Calculated properties

compound & symmetry & case & functional & remark & isotropic ²⁹Si hyperfine coupling a [MHz] & axial ²⁹Si hyperfine coupling b (A∥ = a + 2b) [MHz] \\
\hline
β-trisilicon tetranitride & P6$_{3}$/m & carbon on the nitrogen site paired with silicon on the nitrogen site, charge +1, spin 1/2, on the N site with 3 Si at a mean 1.73 Å and the N site with 3 Si at a mean 1.73 Å, about C1 symmetry, nucleus: Si with 3 N at 1.69 to 1.70 Å and 1 Si at 2.32 Å, 2.32 Å from the atom with the most spin & HSE06 hybrid DFT & this charge is never the stable one; the isotropic part lacks core polarization & -97.5 & -22.7 \\
4H-carborundum & - & platinum on the silicon site, 4H polytype, charge -2, spin 1, on the hexagonal site of Si, about C3v symmetry, nucleus: Si with 4 C at 1.80 to 1.90 Å, 3.1 Å from the atom with the most spin, mean of 3 alike & HSE06 hybrid DFT & the ground state is unsure; the isotropic part lacks core polarization & -11.5 & -0.66 \\
zinc-blende SiGe & F-43m & cobalt in an interstitial position, an ordered alloy, charge 0, spin 3/2, about Td symmetry, nucleus: Si with 4 Ge at 2.40 Å, 9.9 Å from the atom with the most spin, mean of 12 alike & PBEsol on HSE06 geometries & not a gapped ground state in this method; the isotropic part lacks core polarization & -0.82 & -0.07 \\
cubic boron nitride & F-43m & silicon on the boron site paired with hydrogen in an interstitial position, charge +1, spin 1/2, about C3v symmetry, nucleus: Si with 1 H at 1.63 Å and 4 N at 1.70 Å, part of the defect, 1.63 Å from the atom with the most spin & PBEsol on HSE06 geometries & this charge is never the stable one; the isotropic part lacks core polarization & 4.42 & -8.35 \\
α-quartz SiO2 & P3221 & Ga on Si's site next to interstitial K, charge +1, spin 1/2, about C1 symmetry, nucleus: Si with 4 O at 1.59 to 1.69 Å, 1.69 Å from the atom with the most spin & r²SCAN on HSE06 geometries & HSE06, which gave the structure, may spread the hole too far; the isotropic part lacks core polarization & 26.2 & -0.58 \\
orthorhombic disilicon dinitride oxide & Cmc2$_{1}$ & carbon on the nitrogen site paired with carbon on the nitrogen site, charge 0, spin 1, about C1 symmetry, nucleus: Si with 1 O at 1.63 Å, 2 N at 1.72 to 1.73 Å and 1 C at 1.81 Å, 1.81 Å from the atom with the most spin & HSE06 hybrid DFT & the isotropic part lacks core polarization & 17.1 & 0.60 \\
HfSiO4 & I41/amd & La on Hf's site next to a vacancy of O, charge +2, spin 1/2, about C1 symmetry, nucleus: Si with 4 O at 1.60 to 1.65 Å, 1.65 Å from the atom with the most spin & r²SCAN on HSE06 geometries & the defect's images may have set the spin's place; the isotropic part lacks core polarization & 24.7 & -0.64 \\
diamond cubic Si & Fd-3m & Zn on Si's site next to interstitial Cr, charge 0, spin 2, about Cs symmetry, nucleus: Si with 3 Si at 2.34 to 2.38 Å, 1 Zn at 2.43 Å and 1 Cr at 2.70 Å, 2.7 Å from the atom with the most spin & r²SCAN on HSE06 geometries & the isotropic part lacks core polarization & -0.59 & -2.59 \\
cubic Y2O3 & Ia-3 & Si on Y's site, charge 0, spin 1/2, on the Y site with 6 O at a mean 2.28 Å, about C1 symmetry, nucleus: Si with 4 O at 1.66 to 1.69 Å, part of the defect, 3.77 Å from the atom with the most spin & PBEsol on HSE06 geometries & this charge is never the stable one; the isotropic part lacks core polarization & -31.1 & -0.66 \\
zircon-type ZrSiO$_{4}$ & - & fluorine on the oxygen site paired with nitrogen on the oxygen site, charge +1, spin 1/2, about Cs symmetry, nucleus: Si with 3 O at 1.62 to 1.63 Å and 1 N at 1.74 Å, 1.74 Å from the atom with the most spin & DD-PBE0 on HSE06 geometries & the isotropic part lacks core polarization & 33.7 & 1.01 \\
monoclinic HfO2 & P21/c & Si on Hf's site next to Si on Hf's site, charge +1, spin 1/2, about C1 symmetry, nucleus: Si with 4 O at 1.65 to 1.71 Å, part of the defect, 3.2 Å from the atom with the most spin & HSE06 hybrid DFT & the isotropic part lacks core polarization & 0.20 & -0.28 \\